First-principles data

Formula; Method; Calculated smallest valence-to-conduction band gap at the same k-point [eV]; experimental value
hexagonal La₂O₃; GW (G0W0 from PBE); 5.317; La2O3 (C-form, Ia-3): optical gap = 5.6 eV (film, onset of strong absorption, UV absorption edge)